Computed values

gaseous Mo(CO)(PF3)⁺, sextet, cation of: carbonyl(trifluorophosphine)molybdenum by PBE0-D3(BJ)//ωB97X-D3(BJ) (remark: a ground state's spin is unsure) -> ΔEel(sextet → quartet) 0.06 eV